First-principles data

According to HSE12s, a neutral Ba vacancy in BaZn3Ga (I4mm) (25-atom cell) has a D(E) averaged from about 0.4 eV below to about 0.4 eV above E_F of 0.459 states/eV per atom.
According to MVS, Te_Nb in 2H-NbSe₂ (1 in 8) has a D(E) averaged from about 0.4 eV below to about 0.4 eV above E_F of 0.556 states/eV per atom.
According to r2SCAN meta-GGA, Al substituting for Ge in Nb4GeC2Sb (P-6m2) (1 in 4) has a D(E) averaged from about 0.4 eV below to about 0.4 eV above E_F of 0.450 states/eV per atom.
According to DFT-LDA, InNTi₂ MAX phase has a D(E) averaged from about 0.4 eV below to about 0.4 eV above E_F of 0.539 states/eV per atom.
According to HSE06 hybrid DFT, Sc2ZrO (Cmmm) has a D(E) averaged from about 0.4 eV below to about 0.4 eV above E_F of 0.633 states/eV per atom, a Voigt–Reuss–Hill shear modulus of 65.99 GPa, a VRH Young's modulus of 163.2 GPa, a ν_VRH of 0.236, an isotropic aggregate V_P of 6.427 km/s and a polycrystalline transverse sound velocity of 3.776 km/s.
According to r2SCAN meta-GGA, Cd_Ag (14-fold site) in Ag₃Ca₂Sc (P4/mmm) (1 in 12) has a D(E) averaged from about 0.4 eV below to about 0.4 eV above E_F of 0.700 states/eV per atom.
According to r2SCAN meta-GGA, Hg_Al in AlCo₂Ta (Fm3̄m) (1 in 8) has a D(E) averaged from about 0.4 eV below to about 0.4 eV above E_F of 0.264 states/eV per atom, a spin polarization near the Fermi level of 81.97 %, a total magnetic moment per cell of 15 Bohr magnetons and a largest local spin magnetic moment μ_spin of 1.138 Bohr magnetons.
At the SCAN+rVV10 level, Ga_B in BY (R3̄m) (1 in 14) shows a D(E) averaged from about 0.4 eV below to about 0.4 eV above E_F of 0.695 states/eV per atom.
According to r2SCAN meta-GGA, Pt_Rh (next to 12 Ir) in Ir₇Rh₃ (P1̄) (1 in 9) has a D(E) averaged from about 0.4 eV below to about 0.4 eV above E_F of 1.050 states/eV per atom.
According to r²SCAN+SOC, Ge substituting for Al (next to 6 Al, 1 Cu, 1 Pt and 4 W) in W4PtCuAl10 (Fmmm) (1 in 20) has a D(E) averaged from about 0.4 eV below to about 0.4 eV above E_F of 0.245 states/eV per atom.
At the TM level, Mo_Fe in FeIrRhV (I4̄m2) (1 in 8) (remark: doubtful) shows a D(E) averaged from about 0.4 eV below to about 0.4 eV above E_F of 0.836 states/eV per atom, a spin polarization near the Fermi level of -2.15 %, a total magnetic moment per cell of 1.82 Bohr magnetons and a largest local spin magnetic moment μ_spin of 2.524 Bohr magnetons.
According to HSE06 hybrid DFT, neutral Al_Sb in AlC₂SbZr₄ (P6̄m2) (32-atom cell) has a D(E) averaged from about 0.4 eV below to about 0.4 eV above E_F of 0.300 states/eV per atom.
At the HSE06 hybrid DFT level, Cl_Te in NiAs-type PdTe (1 in 24) (remark: doubtful) shows a D(E) averaged from about 0.4 eV below to about 0.4 eV above E_F of 0.352 states/eV per atom.
According to HSE06 hybrid DFT, HfNbZn2 (P4/mmm) has a D(E) averaged from about 0.4 eV below to about 0.4 eV above E_F of 0.419 states/eV per atom.
According to OFR2, Ga₂OTi₃ (P4₁32) has a D(E) averaged from about 0.4 eV below to about 0.4 eV above E_F of 0.449 states/eV per atom.
According to r2SCAN meta-GGA, a neutral Ru-on-Sc antisite in ScRu2Ge2 (I4/mmm) (25-atom cell) has a D(E) averaged from about 0.4 eV below to about 0.4 eV above E_F of 0.544 states/eV per atom.
At the rMS-RPBEl level, Sb_Te in Hf₃S₃Se₂Te (P3m1) (1 in 4) shows a D(E) averaged from about 0.4 eV below to about 0.4 eV above E_F of 0.175 states/eV per atom.
At the r2SCAN meta-GGA level, Pb substituting for Ga (5-fold site) in Sr2AgZn4Ga3 (C222) (1 in 9) shows a D(E) averaged from about 0.4 eV below to about 0.4 eV above E_F of 0.389 states/eV per atom.
At the r2SCAN meta-GGA level, Li_Ni (site 3 of 3) in Fe₄Ni₅Pd₅Pt₂ (Cm) (10% Li) shows a D(E) averaged from about 0.4 eV below to about 0.4 eV above E_F of 0.621 states/eV per atom, a spin polarization near the Fermi level of -58.71 %, a total magnetic moment per cell of 38.4 Bohr magnetons and a largest local spin magnetic moment μ_spin of 3.381 Bohr magnetons.
At the r2SCAN meta-GGA level, Ti_Hf in AlHfPd₅ (P4/mmm) (12.5% Ti) shows a D(E) averaged from about 0.4 eV below to about 0.4 eV above E_F of 0.189 states/eV per atom.
At the DFT (PBEsol) level, GaMnNbNi (F4̄3m) shows a D(E) averaged from about 0.4 eV below to about 0.4 eV above E_F of 0.876 states/eV per atom.
According to mBEEF, Bi_Si (site 6 of 7) in C₃Ge₄Si₇ (P1) (1 in 14) has a D(E) averaged from about 0.4 eV below to about 0.4 eV above E_F of 0.094 states/eV per atom.
At the DFT-LDA level, neutral V_Ti (8-fold site) in Mo₂Si₃Ti₃ (Amm2) (32-atom cell) shows a D(E) averaged from about 0.4 eV below to about 0.4 eV above E_F of 0.768 states/eV per atom.
According to optB88-vdW, AgPt₅Si (P4/mmm) has a D(E) averaged from about 0.4 eV below to about 0.4 eV above E_F of 0.730 states/eV per atom.